DFT results

At the PBE level, the (100) face of anti-rutile dititanium nitride (7.4 Å film) shows a surface energy σ of 2.70 J/m^2.

According to LDA, the (11-20) face of GeC (germanium carbide) (R-3m) (6.5 Å film) (remark: doubtful: it includes the strain energy of another functional's geometry) has a surface energy σ of 1.88 J/m^2.

At the PET-OMAD-S (machine-learned potential) level, the (11-20) face of ordered Ga<sub>0.75</sub>Al<sub>0.25</sub>As (P3m1) (8.0 Å film) shows a surface energy σ of 0.62 J/m^2.

According to PET-OMAD-S (machine-learned potential), the (010) face of SiO<sub>2</sub> (silicon(IV) oxide) (Pna2<sub>1</sub>) (14.3 Å film) has a surface energy σ of 1.98 J/m^2. Experimentally, SiO2 (phase not stated) has a mean surface energy of 0.3 J/m².

According to PBE, the (110) face of SrB<sub>6</sub> (strontium boride) (Pm-3m) (5.9 Å film) has a surface energy σ of 2.77 J/m^2.

According to PET-MAD-S 1.6 (machine-learned potential), the (110) face of PbSeSn<sub>4</sub>Te<sub>4</sub> (I4mm) (9.6 Å film) has a surface energy σ of 0.24 J/m^2.

According to PBE, the (11-20) face of Al<sub>3</sub>CuIr (P3m1) (8.4 Å film) has a surface energy σ of 1.48 J/m^2.

According to RPBE, the (110) surface of LaO (Fm-3m) (10.8 Å film) (remark: doubtful: it includes the strain energy of another functional's geometry) has a surface energy σ of 1.01 J/m^2.

At the r2SCAN+SOC level, the (101) face of Si<sub>2</sub>Th<sub>3</sub> (P4/mbm) (3.6 Å film) (remark: doubtful: it includes the strain energy of another functional's geometry) shows a surface energy σ of 1.64 J/m^2.

At the PBE level, the (010) face of alumotantite (aluminum orthotantalate) (11.3 Å film) (remark: doubtful: it includes the strain energy of another functional's geometry) shows a surface energy σ of 1.30 J/m^2.

According to PBEsol, the (010) face of CoFe<sub>3</sub> (Cmmm) (5.9 Å film) has a surface energy σ of 2.75 J/m^2.

At the r2SCAN level, the (001) face of B<sub>3</sub>Fe<sub>4</sub> (C2/c) (7.5 Å film) (remark: doubtful: it includes the strain energy of another functional's geometry) shows a surface energy σ of 3.34 J/m^2.